DFT results

orthorhombic KAsSe3 (Immm), lattice parameters set to KAsS3 values | PBEsol | calculated band gap 0.00 eV
monoclinic GeH3BCl5PSi (P21/m), P = 1 GPa | rVV10 | calculated band gap 2.71 eV
monoclinic InAl2As3 (Cm), Cm site ordering | PBEsol | volume 24.5 Å³ per atom
rhombohedral GdLiS2 (R-3m) | HSE06 | largest spin moment on one atom 6.862 μB
PuSi (Pm-3m) | HSE06 | density of states within about 0.2 eV of the Fermi level 1.545 states/eV per atom | spin polarisation near the Fermi level 67.58 % | largest spin moment on one atom 4.965 μB | energy relative to the Pnma structure 751.8 meV/atom
TiCo7 (Fm-3m) | LDA | volume 10.4 Å³ per atom
triclinic FeVP2O8F2 (P-1) | GAM | net moment 0.36 μB per atom
tetragonal CrMoN2 (P4/mmm) | MGGAC | density of states within about 0.2 eV of the Fermi level 0.727 states/eV per atom | mean Fermi velocity 3.945 10⁵ m/s | spin polarisation near the Fermi level 32.71 % | largest spin moment on one atom 2.815 μB
β-SnS, biaxially strained by +2% in the (010) plane | r²SCAN | lattice constant a 4.168 Å | lattice constant b 11.71 Å | lattice constant c 4.171 Å | density 4.918 g/cm³ | mean distance to the nearest neighbour 2.555 Å | shortest distance from Sn to its first shell of neighbours 2.555 Å [observed: unstrained SnS (orthorhombic, Pnma): density = 5.22 g/cm³ (298 K)]
monoclinic Ag2CdSnSTe3 (Cc) | r²SCAN | elastic Debye temperature 161.7 K
γ-Si3N4 (Fd-3m) | r2SCAN0 | calculated band gap 5.95 eV [observed: band gap = 4.8 eV (c (cubic))]
Hf2ZrSnS8 (P1), at 1.5 GPa | rev-vdW-DF2 (remark: doubtful) | mean electron mass 0.49 electron masses
Nb2Sn3S6Se4 (P3m1) | rev-vdW-DF2 | volume 22.5 Å³ per atom
tetragonal La2Ir3GaSi4 (P-4m2), P = 6 GPa | r²SCAN | lattice constant a 4.178 Å | lattice constant c 9.939 Å | density 9.919 g/cm³ | mean distance to the nearest neighbour 2.567 Å | shortest distance from La to its first shell of neighbours 3.166 Å | longest distance from La to its first shell of neighbours 3.276 Å
monoclinic NaO2I (C2/c) | PBEsol | volume 16.2 Å³ per atom
TiTaCo4Pt2 (Pmm2) | PBEsol+DMFT | largest lasting moment of a d shell in the paramagnet 0.448 μB | largest instantaneous moment of a d shell 1.597 μB | mass enhancement of the quasiparticles 1.587
tetragonal SrAuZnAs2 (I-4m2) | MS2 | density of states within about 0.2 eV of the Fermi level 0.334 states/eV per atom
WVTe4 (Cm) | LDA | density of states within about 0.2 eV of the Fermi level 0.446 states/eV per atom
triclinic C6H14AgN4O12 (P-1), biaxially strained by +2% in the (001) plane | r2SCAN+D3(BJ) | energy relative to the unstrained cell 0.962 meV/atom | mean in-plane stress, positive in tension 0.847 GPa
tetragonal K2HgSiSe4 (I-42m) | TPSS | calculated band gap 1.89 eV
trigonal Sn5S2Se4Te4 (P3m1) | rev-vdW-DF2 | energy of formation -0.24 eV per atom
Mg2GaAl3O8 (R3m), -2.4% biaxial strain in the (10-10) plane | HSE06 | volume 9.3 Å³ per atom
Ta5C3P2 (R-3m), +3% uniaxial strain along [0001], other dimensions held | PET-OMat-S (machine-learned potential) | energy relative to the unstrained cell 10.41 meV/atom | uniaxial stress, positive in tension 8.768 GPa
β-BeO, -2% uniaxial deformation along [100] | r2SCAN-L | mean electron mass 0.60 electron masses